Simulation summary

Compound	Symmetry	Case	Method	Distance from the Ar atom to its nearest neighbour, Pb (charge 0) [Å]
rock-salt PbSe	Fm-3m, No. 225	point defect Ar_i	DD-RSH-CAM	3.00